gaseous Zr(OMe)4(NCMe)⁺, doublet, cation of: (acetonitrile)tetramethoxozirconium / ωB97X-D3(BJ) / ∠(O–Zr–O)_max: 120 °